formula, system, functional, remark, chain tilt with respect to the substrate normal [°]
unmodified platinum (111), "ordered monolayer of the carboxylic acid C12H24O2 (R-COOH → RCOO* + ½ H2, R = undecyl), grafting density 3.75 molecules/nm², 1 per simulation cell", rev-vdW-DF2, this kind of calculation missed its lab check; such tilts were far too large, 48
unmodified tungsten (110), "ordered monolayer of the sulfonic acid C18H38O3S (R-SO3H → RSO3* + ½ H2, R = octadecyl), grafting density 4.72 molecules/nm², 1 per simulation cell", rev-vdW-DF2, this kind of calculation missed its lab check; such tilts were far too large, 33
bare Rh(111), "ordered monolayer of the carboxylic acid C13H10O2 (R-COOH → RCOO* + ½ H2, R = biphenyl-4-yl), 3.22 molecules per nm², 1 per cell", rev-vdW-DF2, this kind of calculation missed its lab check; such tilts were far too large, 41